Q: What does r2SCAN+rVV10 give for MgIn2Se4 (magnesium indium selenide) in R-3m?
A: The density is 4.98 g/cm³, the energy above competing phases is -11 meV/atom and the cohesive energy is 3.47 eV/atom.

Q: What does r²SCAN give for HfSiTa in I4/mmm?
A: The density is 12.11 g/cm³, the energy above competing phases is 41 meV/atom, the cohesive energy is 7.03 eV/atom and the states at Fermi level is 0.38 per eV per atom.

Task: estimate the r²SCAN result for ScB3O6 in C2.
Answer: density 2.51 g/cm³ and cohesive energy 6.84 eV/atom

Task: estimate the r2SCAN+rVV10 result for AsAuI in Cmcm.
Answer: density 7.59 g/cm³, energy above competing phases 154 meV/atom, cohesive energy 2.72 eV/atom and states at Fermi level 0.55 per eV per atom

Task: estimate the r²SCAN result for CaCTeO5 in Pbca.
Answer: density 4.20 g/cm³, energy above competing phases -16 meV/atom and cohesive energy 5.20 eV/atom
As measured, it has a density of 4.171 g/cm³ (mroseite, X-ray density).

Task: estimate the r²SCAN result for Mg4In2N in I41/amd.
Answer: density 4.45 g/cm³, energy above competing phases 14 meV/atom, cohesive energy 2.75 eV/atom and states at Fermi level 0.13 per eV per atom

Q: What does r²SCAN give for AgGaSe5Zn3 in P1?
A: The density is 5.41 g/cm³, the energy above competing phases is 14 meV/atom and the cohesive energy is 2.99 eV/atom.

Task: estimate the r²SCAN result for Ru2Si in Pnma.
Answer: density 9.81 g/cm³, energy above competing phases 40 meV/atom, cohesive energy 6.14 eV/atom and states at Fermi level 0.73 per eV per atom
In experiments on Ru2Si (Pnma), the density is 9.75 g/cm³ (orthorhombic).

Q: What does r²SCAN give for BaFMgP in P4/nmm?
A: The density is 3.96 g/cm³, the energy above competing phases is -30 meV/atom and the cohesive energy is 4.31 eV/atom.

Q: What does r2SCAN+U give for MnAlF5 in Cmcm?
A: The density is 3.47 g/cm³ and the energy above competing phases is 12 meV/atom.
Experimentally, MnAlF5 (Ama2) has a density of 3.52 g/cm³ (pycnometry).

Task: estimate the r2SCAN+rVV10 result for BiHf in P4/nmm.
Answer: density 12.33 g/cm³, energy above competing phases 34 meV/atom, cohesive energy 4.87 eV/atom and states at Fermi level 0.53 per eV per atom

Q: What does GGA-PBEsol give for Ir2LaSi2 in I4/mmm?
A: The density is 11.16 g/cm³ and the states at Fermi level is 0.42 per eV per atom.

Task: estimate the r2SCAN+rVV10 result for AuNa3Se2 in R-3c.
Answer: density 4.65 g/cm³, energy above competing phases -32 meV/atom and cohesive energy 3.10 eV/atom

Q: What does r2SCAN+rVV10 give for CoSbS in Pbca?
A: The density is 7.08 g/cm³, the energy above competing phases is -25 meV/atom and the cohesive energy is 4.00 eV/atom.
In experiments on it, the density is 6.9 g/cm³ (parastibite, orthorhombic).

Q: What does r²SCAN give for GaMo6Ru in Pm-3?
A: The density is 10.20 g/cm³, the energy above competing phases is 77 meV/atom, the cohesive energy is 5.38 eV/atom and the states at Fermi level is 1.11 per eV per atom.

Task: estimate the r²SCAN result for pyrochlore Mn2O7Tl2.
Answer: density 8.61 g/cm³, energy above competing phases -21 meV/atom and cohesive energy 4.22 eV/atom